DFT results

Within WC, Al4As3P (space group Amm2, orthorhombic) is found to have a hole mass (harmonic mean over directions) of 0.239 m_e.

CaLaAuSi3 (space group Amm2) (on the lattice of BaLaAuSi3) was studied in LDA (remark: doubtful), where its density of states within about 0.4 eV of the Fermi level equals 0.432 states/eV per atom.

Within r2SCAN, LaO6SbSc2 (space group R32, rhombohedral) (at 8 GPa) is found to have a change in volume of -4.566 %.

An isolated sheet of gallium telluride (-0.75% biaxial strain in its plane) was studied in PBE (remark: without LO-TO splitting), where its top optical phonon equals 278 cm⁻¹.

Ni4Si3SnV4 (space group P-43m, cubic) was studied in PBE, where its volume equals 14.5 Å³ per atom.

Within SCAN, Au2CRh2Te (space group P4mm, tetragonal) (remark: doubtful) is found to have a density of states within about 0.2 eV of the Fermi level of 0.353 states/eV per atom.

O3TiV (space group R3c, rhombohedral) (at 5 GPa) was studied in r2SCAN, where its net moment equals 0.60 μB per atom.

Within HSE06@PBE, an isolated sheet of Br3I5Mg4 is found to have an ionization potential of 7.13 eV.